Computed values

Calculations on a Sn-for-Mg substitution (SnMg) in MgCu3Ga2 (P63/mmc, No. 194) (site fraction 1/6) with LDA yield a density of states within about 0.4 eV of the Fermi level of 0.295 states/eV per atom. With r2SCAN, we obtain for Pb2Si (Fm-3m) (remark: doubtful) a density of states within about 0.4 eV of the Fermi level of 0.454 states/eV per atom. Calculations on a Cl-for-Se substitution (ClSe) (next to 2 Ta and 1 W) in TaWS3Se (P1, No. 1) (site fraction 1/4) with SOGGA yield a density of states within about 0.4 eV of the Fermi level of 0.370 states/eV per atom. Calculations on a Se-for-Te substitution (SeTe) in Pd2BiTe3 (P-3m1, No. 164) (site fraction 1/18) with HSE06 yield a density of states within about 0.4 eV of the Fermi level of 0.396 states/eV per atom. Calculations on a neutral vacant Y site (VY) in Y2Au2In (P4/mbm, No. 127) (simulation box of 30 atoms) with r2SCAN yield a density of states within about 0.4 eV of the Fermi level of 0.582 states/eV per atom. Calculations on InAl5P4Sb2 (P3m1, No. 156) with LDA yield a density of states within about 0.4 eV of the Fermi level of 0.121 states/eV per atom. With PBEsol, we obtain for Ta2Se (P4/nmm, No. 129) a density of states within about 0.4 eV of the Fermi level of 0.598 states/eV per atom. With r2SCAN, we obtain for Ta3Nb5As3P5 (Cm, No. 8) a density of states within about 0.4 eV of the Fermi level of 0.201 states/eV per atom.